DFT results

* Pa₂TeCl₈ (C2/m, #12): r2SCAN+rVV10 b-axis hole mass m_h,b 20 mₑ, hole eff. mass (6° from [101̄]) 27 mₑ